Computed values

Crystal; Space group; Case; Functional; Remark; Reciprocal of the direction-averaged inverse hole effective mass [m_0]
rhombohedral aluminum silicide (Al6Si5); R-3c; at 20 GPa; vdW-DF3-opt2; doubtful: the gap is so narrow that the bands may be inverted; 0.350